compound  space group  theory  result
Rb<sub>4</sub>Sr<sub>4</sub>AsPBi<sub>2</sub>  I4mm, No. 107  r2SCAN  electron effective mass 0.21 mₑ
LaAu2GeSi  I4mm  vdW-DF3-opt2  mean atomic volume 20 A^3/atom